First-principles data

Si2Ge2N4SO in Cm, 1 + 1 superlattice / HSE / electron band mass: 0.42 m₀
ZnSnAsP in P-4, 2 + 2 superlattice / r²SCAN / electron band mass: 0.06 m₀
CaMgSn₂O₆ in Amm2, #38, 1 + 1 superlattice / HSE / electron band mass: 0.29 m₀
ordered Mg₀.₂₅Hg₀.₂₅Cd₀.₅Se in P222₁, #17, 2 + 2 superlattice / MGGAC / electron band mass: 0.16 m₀
Zn4TeSSe2 in I-4, 1 + 1 superlattice / r²SCAN / electron band mass: 0.14 m₀
MgSnO₃ in Cmcm, #63 / GGA-PBEsol / electron band mass: 0.24 m₀
V₂CoIrNi₂Si₆ in Pm, #6, 1 + 1 superlattice / r²SCAN+rVV10 (remark: doubtful: the gap is so narrow that the bands may be inverted) / electron band mass: 4.39 m₀
ordered KZn₀.₅Cd₀.₅F₃ in P4/mmm, #123, 1 + 1 superlattice / mBJ / electron band mass: 0.59 m₀
CsAgCdSe2 in I-4m2 / mBJ / electron band mass: 0.28 m₀
Sr2FeCuO4 in C2/m, 2 + 2 superlattice / HSE (remark: not the ground state) / electron band mass: 0.86 m₀
orthorhombic KNbO₃ / r²SCAN / electron band mass: 0.53 m₀
ordered Na₀.₅Li₀.₅ScS₂ in P3m1, #156, 2 + 2 superlattice / mBJ / electron band mass: 1.01 m₀
ordered CdSi₀.₅Ge₀.₅N₂ in P222₁, #17, 2 + 2 superlattice / DFT-LDA / electron band mass: 0.22 m₀
ordered RbSr₀.₅Ca₀.₅P in P4̄m2, #115 / r²SCAN / electron band mass: 0.29 m₀
CdSiAsP in I2₁2₁2₁, #24, 1 + 1 superlattice / mBJ / electron band mass: 0.33 m₀
LaGaTeSe in Pm, 2 + 2 superlattice / r²SCAN / electron band mass: 0.50 m₀